Q: What does r²SCAN give for Na2Cr2SnS6 (C2/m)?
A: The distance between the nearest chromium and sulfur atoms is 2.42 Å, the distance between the nearest tin and sulfur atoms is 2.54 Å and the distance between the nearest sodium and sulfur atoms is 2.84 Å.

Q: What does r2SCAN+U give for AgCuVO4 (Pnma)?
A: The 4d-projected electron count per Ag site in the occupied bands is 9.9, the DOS-weighted average of E − E_VBM over occupied Ag 4d states is -1.59 eV, the 3d-projected electron count per Cu site in the occupied bands is 9.2, the DOS-weighted average of E − E_VBM over occupied Cu 3d states is -3.88 eV, the 3d-projected electron count per V site in the occupied bands is 3.0 and the DOS-weighted average of E − E_VBM over occupied V 3d states is -3.98 eV.

Task: estimate the r2SCAN+rVV10 result for Ca2LaCuSe4 (Cmcm).
Answer: electron effective mass m* 0.50 m0

Q: What does r²SCAN give for Na2Cr2HfS6 (C2/m)?
A: The calculated bandgap is 1.94 eV.

Q: What does r2SCAN+rVV10 give for CsAuAl2Br8 (R-3)?
A: The conduction-band effective mass parallel to the ab plane is 0.49 m0 and the electron effective mass m_e* along the c direction is 0.81 m0.

Q: What does r2SCAN+rVV10 give for Ba2Ag3AuSb4 (P-4m2)?
A: The average imaginary part of the interband relative permittivity (800–2500 nm) is 14.

Task: estimate the HSE result for BaSrHfSnO6 (F-43m).
Answer: calculated minimum direct band gap 5.81 eV, calculated band gap including spin-orbit coupling 5.81 eV and calculated lowest direct bandgap including spin-orbit interaction 5.81 eV

Q: What does r2SCAN+rVV10 shifted to the HSE06 gap give for KSrCuBr4 (P21/m)?
A: The static refractive index n(0) is 1.80, the optical permittivity ε_opt is 3.26, the index of refraction n for 589 nm light is 1.84, the birefringence in the long-wavelength limit is 0.035, the birefringence at a wavelength of 589 nm is 0.038 and the Abbe coefficient is 33.

Q: What does r2SCAN+rVV10 give for Sr2NiIrGe2 (Ibam)?
A: The average atomic basin volume of strontium from Bader analysis is 25.4 Å3, the average atomic basin volume of nickel from Bader analysis is 14.0 Å3, the average atomic basin volume of iridium from Bader analysis is 21.7 Å3 and the average atomic basin volume of germanium from Bader analysis is 29.3 Å3.

Q: What does r²SCAN give for high-temperature Ba3Y(BO3)3?
A: The bulk modulus B is 77 GPa.

Q: What does r2SCAN+U+rVV10 shifted to the HSE06 gap give for Cs3VBr7 (P4/mbm)?
A: The index of refraction at 589 nm for light polarized perpendicular to the c-axis is 2.30 and the refractive index for 589 nm light polarised parallel to the c-axis is 2.12.

Task: estimate the r2SCAN+rVV10 result for Y5Fe2Te2 (Cmcm).
Answer: Fermi-level density of states 0.40 per eV per atom